Crystal, Space group, System, Functional, Result
MgMn2 intermetallic, "P63/mmc, hexagonal", "double counting: fixed, bands: r2scan, kelvin: 600, wavelength: 5000", r2SCAN+DMFT at 600 K with a fixed double counting, "E_g from paramagnetic DMFT optics 0.0 eV; R(5000 nm) from DMFT 82 %; optical absorption coefficient α at λ = 5000 nm (DMFT) 24.9 per μm; DMFT optical conductivity integrated up to 0.5 eV, normalized to the band-structure value 59 %; DMFT solar absorptance of a flat surface 37.1 %; DMFT luminous transmittance of a 10 nm thick metallic film 23 %"
Rb2Na2TiO4, I-42m, -, DFT (r2SCAN), shear modulus μ 11 GPa; E-modulus 30 GPa
2H-CuScO2, P63/mmc, -, "r2SCANh, of the electrons alone, at long wavelengths", optical birefringence 0.194; optical index n 2.235
Hf2Zr2N3 (hafnium zirconium nitride), "C2/m, monoclinic", -, "the bands' velocities (r2SCAN, with PBEsol's spin-orbit correction)", "plasma energy ħω_p calculated with r2SCAN, including any SOC shift 4.06 eV"